{"compound": "Ti5Pd3", "space_group": "P4/mmm", "system": "(110)-oriented surface, film thickness 6.1 Å", "method": "r²SCAN", "average distance from each atom to its closest neighbor [Å]": 2.653, "distance between the top and bottom atomic planes of the slab [Å]": 4.266, "minimum distance between any two atoms [Å]": 2.610}
{"compound": "W3Mo3RuIr", "space_group": "R3", "system": "neutral Ru antisite on the Ir site (Ru_{Ir}), 32-atom supercell, referenced to the pure elements", "method": "LDA", "remark": "doubtful: it includes the strain energy of another functional's geometry", "ΔE_f [eV]": 0.57}
{"compound": "MgPtPd4", "space_group": "Cmmm", "system": "neutral vacant Pd site (Va_{Pd}) (site 1 of 2), 36-atom supercell, referenced to the pure elements", "method": "r²SCAN", "ΔE_f [eV]": 1.40}
{"compound": "MnFe2Ni3", "space_group": "P4/mmm", "method": "PET-OMat-S (machine-learned potential)", "ΔH_f [eV atom⁻¹]": -0.04}
{"compound": "Ti4In", "system": "(010) surface slab, ~8 Å slab cut parallel to {001} of the tetragonal parent structure, with Al occupying the outermost In sites", "method": "HSE", "D(E) averaged from about 0.2 eV below to about 0.2 eV above E_F [states/eV per atom]": 0.483, "spin polarization near the Fermi level [%]": 9.34, "maximum spin magnetic moment on a single atom [Bohr magnetons]": 1.215}
{"compound": "Mo2S3Te", "space_group": "Pmm2", "system": "Mo-site Bi (Bi_{Mo}) (site 4 of 4), 1 in every 8 substituted", "method": "r2SCAN+rVV10", "cell parameter a [Å]": 3.378, "cell parameter along the b axis [Å]": 12.86, "cell parameter along the c axis [Å]": 5.830, "average nearest-neighbor distance at the 6-coordinate dopant site [Å]": 2.645, "change in average atomic volume [%]": 5.115}
{"compound": "HfTi2Al4", "space_group": "I4/mmm", "system": "(101)-oriented surface, film thickness 4.1 Å", "method": "HISS", "D(E) averaged from about 0.2 eV below to about 0.2 eV above E_F [states/eV per atom]": 0.611}
{"compound": "ZrSSe", "space_group": "Pmn2_1", "system": "2D sheet, 1 layer thick", "method": "LDA", "harmonic average of the effective mass of holes over crystal directions [mₑ]": 0.178}
{"compound": "Ca8Sb5P", "space_group": "I-4", "method": "r2SCAN+rVV10", "D(E) averaged from about 0.4 eV below to about 0.4 eV above E_F [states/eV per atom]": 0.551}
{"compound": "AgH4WNS4", "space_group": "I-4", "system": "N-site Se (Se_{N}), 1 in every 4 substituted", "method": "r2SCAN+D3(BJ)", "energy of substitution [eV]": 3.58}
{"compound": "Zr2PtNi2", "space_group": "P4/mbm", "system": "Pt-site Pd (Pd_{Pt}), 1 in every 6 substituted", "method": "r²SCAN", "cell parameter a [Å]": 6.937, "cell parameter along the c axis [Å]": 3.273, "average nearest-neighbor distance at the 14-coordinate dopant site [Å]": 2.994, "change in average atomic volume [%]": 0.167}
{"compound": "Rb2MnCl4", "space_group": "I4/mmm", "measured": "a = 5.05, c = 16.18 Å (K2NiF4 type, listed as low-temperature structure)", "method": "HSE", "cell parameter a [Å]": 5.084, "cell parameter along the c axis [Å]": 16.28}
{"compound": "LaNb2Al4", "space_group": "I4/mmm", "system": "(100) surface, 3.5 Å film", "method": "HSE03", "theoretical E_g [eV]": 0.00}
{"compound": "BaRuTeO6", "space_group": "P312", "method": "HSE", "theoretical E_g [eV]": 2.09}
{"compound": "NiPd2Si4", "space_group": "C2/m", "method": "r2SCAN-L", "589 nm reflectivity [%]": 53.90, "refractive index at 589 nm": 3.284, "extinction coefficient at 589 nm": 3.185, "refractive index at 193 nm": 1.443, "extinction coefficient at 193 nm": 2.358}
{"compound": "Y2Sc5N7", "space_group": "C2/m", "system": "(001) surface, 14.3 Å film", "method": "HSE", "electron affinity [eV]": 3.18}